Simulation summary

Compound	Symmetry	Case	Functional	Computed band gap [eV]
Co₂PtNi	I4/mmm	(100)-oriented surface, 5.4 Å thick layer	HSE06 hybrid DFT	0.00
Ga₃AlPAs₃	P3m1	(11-20)-oriented surface, 5.9 Å thick layer	HISS+SOC	1.79
Co₂NiAl₄	R3m	(11-20)-oriented surface, 4.1 Å thick layer	HSE06 hybrid DFT	0.00
MgY2Ag	P4/mmm	(110) surface, 7.8 Å film	HSE06 hybrid DFT	0.00